Computed values

| formula | space group | method | result |
|---|---|---|---|
| La6In2NF | Fm-3m, #225 | r2SCAN+rVV10 | La 5d PDOS at EF (states/eV/La atom) 0.74; La 4f PDOS at EF (states/eV/La atom) 0.12; In 5s PDOS at EF (states/eV/In atom) 0.009; In 5p PDOS at EF (states/eV/In atom) 0.13; N 2p PDOS at EF (states/eV/N atom) 0.050; F 2p PDOS at EF (states/eV/F atom) 0.020 |
| TiCoIrAl | F-43m, #216 | r2SCAN | Ti 3d PDOS at EF (states/eV/Ti atom) 0.38; Co 3d PDOS at EF (states/eV/Co atom) 0.26; Ir 5d PDOS at EF (states/eV/Ir atom) 0.19; Al 3p PDOS at EF (states/eV/Al atom) 0.18 |
| Ta3Te4S2 | P3m1, #156 | r2SCAN+rVV10 | Ta 5d PDOS at EF (states/eV/Ta atom) 1.15; Te 5s PDOS at EF (states/eV/Te atom) 0.008; Te 5p PDOS at EF (states/eV/Te atom) 0.21; S 3p PDOS at EF (states/eV/S atom) 0.15 |
| NbVW | P4/nmm | r2SCAN | Nb 4d PDOS at EF (states/eV/Nb atom) 0.80; V 3d PDOS at EF (states/eV/V atom) 1.31; W 5d PDOS at EF (states/eV/W atom) 0.68 |
| AgZn4Al5 | C2/m, #12 | r2SCAN | Ag 4d PDOS at EF (states/eV/Ag atom) 0.073; Zn 3d PDOS at EF (states/eV/Zn atom) 0.014; Al 3p PDOS at EF (states/eV/Al atom) 0.30 |
| TaCoNiGa | F-43m, #216 | r2SCAN | Ta 5d PDOS at EF (states/eV/Ta atom) 0.51; Co 3d PDOS at EF (states/eV/Co atom) 0.47; Ni 3d PDOS at EF (states/eV/Ni atom) 0.60; Ga 4s PDOS at EF (states/eV/Ga atom) 0.009; Ga 4p PDOS at EF (states/eV/Ga atom) 0.11 |
| Sc3Cu3Ga8 | Immm | r2SCAN | Sc 3d PDOS at EF (states/eV/Sc atom) 0.90; Cu 3d PDOS at EF (states/eV/Cu atom) 0.14; Ga 4s PDOS at EF (states/eV/Ga atom) 0.038; Ga 4p PDOS at EF (states/eV/Ga atom) 0.17 |
| ZrZnSb2 | P4/mmm, #123 | r2SCAN | Zr 4d PDOS at EF (states/eV/Zr atom) 0.55; Zn 3d PDOS at EF (states/eV/Zn atom) 0.006; Sb 5s PDOS at EF (states/eV/Sb atom) 0.037; Sb 5p PDOS at EF (states/eV/Sb atom) 0.25 |
| Ti4V2Ge3C3 | C2/c | r2SCAN | Ti 3d PDOS at EF (states/eV/Ti atom) 0.65; V 3d PDOS at EF (states/eV/V atom) 1.07; Ge 4s PDOS at EF (states/eV/Ge atom) 0.016; Ge 4p PDOS at EF (states/eV/Ge atom) 0.20; C 2p PDOS at EF (states/eV/C atom) 0.052 |
| MoMnAlC | P-3m1, #164 | r2SCAN | Mo 4d PDOS at EF (states/eV/Mo atom) 0.62; Mn 3d PDOS at EF (states/eV/Mn atom) 0.54; Al 3p PDOS at EF (states/eV/Al atom) 0.082; C 2p PDOS at EF (states/eV/C atom) 0.071 |
| NaCu4F8 | C2/m, #12 | r2SCAN+U | Cu 3d PDOS at EF (states/eV/Cu atom) 2.52; F 2p PDOS at EF (states/eV/F atom) 0.24 |
| La2Pd3InSn4 | P-4m2, #115 | r2SCAN | Sn 5p PDOS at EF (states/eV/Sn atom) 0.30 |
| La2ZnGa3 | Fmmm, #69 | r2SCAN | La 5d PDOS at EF (states/eV/La atom) 0.93; La 4f PDOS at EF (states/eV/La atom) 0.065; Zn 3d PDOS at EF (states/eV/Zn atom) 0.014; Ga 4s PDOS at EF (states/eV/Ga atom) 0.010; Ga 4p PDOS at EF (states/eV/Ga atom) 0.35 |
| Zr3CTe | Cmcm, #63 | r2SCAN | Zr 4d PDOS at EF (states/eV/Zr atom) 0.40; C 2p PDOS at EF (states/eV/C atom) 0.063; Te 5s PDOS at EF (states/eV/Te atom) 0.009; Te 5p PDOS at EF (states/eV/Te atom) 0.058 |
| Ti4CuAg | P4/mmm, #123 | r2SCAN | Ti 3d PDOS at EF (states/eV/Ti atom) 0.57; Cu 3d PDOS at EF (states/eV/Cu atom) 0.076; Ag 4d PDOS at EF (states/eV/Ag atom) 0.043 |
| Sr2AgSb | Amm2, #38 | r2SCAN+rVV10 | Sr 4d PDOS at EF (states/eV/Sr atom) 0.13; Ag 4d PDOS at EF (states/eV/Ag atom) 0.006; Sb 5s PDOS at EF (states/eV/Sb atom) 0.001; Sb 5p PDOS at EF (states/eV/Sb atom) 0.093 |
| NiPd14Pt | Amm2, #38 | r2SCAN | Ni 3d PDOS at EF (states/eV/Ni atom) 0.92; Pd 4d PDOS at EF (states/eV/Pd atom) 1.10; Pt 5d PDOS at EF (states/eV/Pt atom) 1.10 |
| Fe2Pt8In | C2/m, #12 | r2SCAN | Fe 3d PDOS at EF (states/eV/Fe atom) 0.69; Pt 5d PDOS at EF (states/eV/Pt atom) 0.56; In 5s PDOS at EF (states/eV/In atom) 0.046; In 5p PDOS at EF (states/eV/In atom) 0.23 |
| La2Co3NiAs4 | P-4m2, #115 | r2SCAN | La 5d PDOS at EF (states/eV/La atom) 0.40; La 4f PDOS at EF (states/eV/La atom) 0.089; Co 3d PDOS at EF (states/eV/Co atom) 0.61; Ni 3d PDOS at EF (states/eV/Ni atom) 0.36; As 4s PDOS at EF (states/eV/As atom) 0.023; As 4p PDOS at EF (states/eV/As atom) 0.21 |
| Cu2NiF5 | Cmcm | r2SCAN+U | Cu 3d PDOS at EF (states/eV/Cu atom) 1.09; Ni 3d PDOS at EF (states/eV/Ni atom) 0.019; F 2p PDOS at EF (states/eV/F atom) 0.068 |
| Ti4In5Al | P4/m | r2SCAN | Ti 3d PDOS at EF (states/eV/Ti atom) 1.01; In 5s PDOS at EF (states/eV/In atom) 0.026; In 5p PDOS at EF (states/eV/In atom) 0.13; Al 3p PDOS at EF (states/eV/Al atom) 0.12 |
| Y6Ir5Al7 | P63/mcm, #193 | r2SCAN | Y 4d PDOS at EF (states/eV/Y atom) 0.55; Ir 5d PDOS at EF (states/eV/Ir atom) 0.28; Al 3p PDOS at EF (states/eV/Al atom) 0.37 |
| Mg6MnCrO8 | P4/mmm, #123 | r2SCAN+U | Mn 3d PDOS at EF (states/eV/Mn atom) 0.003; Cr 3d PDOS at EF (states/eV/Cr atom) 0.48; O 2p PDOS at EF (states/eV/O atom) 0.016 |
| Y6CuSb2 | P-62m, #189 | r2SCAN+rVV10 | Y 4d PDOS at EF (states/eV/Y atom) 0.79; Cu 3d PDOS at EF (states/eV/Cu atom) 0.14; Sb 5s PDOS at EF (states/eV/Sb atom) 0.014; Sb 5p PDOS at EF (states/eV/Sb atom) 0.11 |